DFT results

## K4P2O6·4H2O(11-1) slab (Cc)
r²SCAN results
specific surface energy: 0.35 J/m2

## Ca3CdO4(100) slab (Pm-3m)
r²SCAN results
specific surface energy: 0.78 J/m2

## LaNi3(01-15) slab (R-3m)
r2SCAN+rVV10 results
specific surface energy: 1.54 J/m2

## Li3DyAs2 (P-3m1), (01-13) surface
r²SCAN results
specific surface energy: 0.78 J/m2

## Sc3Pd2Pt6Sn4 (R-3m), (02-21) surface
r²SCAN results
specific surface energy: 1.03 J/m2

## AuHg2 (P63/mmc), (0001) surface
r2SCAN+rVV10 results
specific surface energy: 0.40 J/m2

## Hf9Mo4Ge (P63/mmc), (11-20) surface
r²SCAN results
specific surface energy: 2.24 J/m2

## Ni3AuN(010) slab (Cmcm), non-spin-polarized
r²SCAN results
specific surface energy: 1.35 J/m2

## SrRuSn4(110) slab (I4/mcm)
r²SCAN results
specific surface energy: 0.76 J/m2

## orthorhombic silicon diselenide(100) slab (Ibam)
r2SCAN+rVV10 results
specific surface energy: 0.14 J/m2

## Sr3Mg3Al8(013) slab (Immm)
r²SCAN results
specific surface energy: 0.83 J/m2

## Hf2Ta4Rh7Sb7 (P1), (1-10) surface
r²SCAN results
remark: may be polar
specific surface energy: 1.70 J/m2